Within r2SCAN+rVV10, the band of the Si-O stretch of O bonded to Hf and Si (mixed with the Si-O stretch of OH bonded to Si; the lower in wavenumber of 2 such; one mode per cell) at the reacting site before the step (O)2Hf(NEtMe)2* + H2O → (O)2Hf(NEtMe)(OH)* + HNEtMe (earlier: Hf(NEtMe)4 binds at O-H and loses NEtMe as HNEtMe, then the grafted group loses NEtMe as HNEtMe to another O-H) on amorphous SiO2 surface carrying 4.1 × 10¹⁴ OH/cm² (cell area 1.5 nm²) (remark: such values missed their lab check in r2SCAN+rVV10; one small patch, and a learned potential made the glass) is found to have a harmonic frequency of 999 cm^-1.